Calculated properties

Crystal; Symmetry; Case; Functional; Cleavage energy [J m⁻²]
Hf3ZrS4Se4; P3m1, No. 156; freestanding sheet, 2-layer stack; PBE+D3(BJ); 0.47